Simulation summary

gaseous Mo(cod)(CO)4, name: tetracarbonyl(1,5-cyclooctadiene)molybdenum | B2GP-PLYP-D3(BJ)//ωB97X-D3(BJ) (remark: not checked against measurements) | vertical ionization energy: 7.47 eV | adiabatic ionization energy: 7.28 eV | adiabatic electron affinity: 0.09 eV | anion vertical detachment energy: 1.01 eV
Si (Fd-3m), interstitial O at the coherent twin boundary on (111), charge 0 | HSE06 on r²SCAN geometries (VASP) (remark: not checked against measurements) | segregation energy (on the lowest site in the fault, negative if bound): -0.017 eV